{"compound": "monoclinic HfO₂", "space_group": "P2₁/c, No. 14", "system": "(Si_Hf + Y_Hf) complex, q = -1, point group C1", "method": "HSE06 at r²SCAN's lattice", "remark": "the structure may be metastable in r2SCAN", "mean Si–O distance (defect Si to 3 O neighbours) [angstrom]": 1.641}